Crystal  Case  Functional  Remark  (0/-) acceptor level below the conduction band [eV]  (-/2-) double acceptor level below the conduction band [eV]  (0/2-) transition level above the valence band [eV]  (0/-) acceptor level above the valence band [eV]  (-/2-) double acceptor level above the valence band [eV]
O_i in a-InGaZnO4  at a site where it rests at charge 0 as a peroxide ion, with O bonded to Ga at 1.98 Å, Zn at 2.23 Å, In at 2.25 Å, and O bonded to Ga at 1.97 Å, Zn at 2.43 Å  HSE06 (relaxed in HSE06)  a learned potential made the glass; not checked against measurements, and a related check on crystals missed; one site in one model  1.31  1.44  1.14  1.20  1.07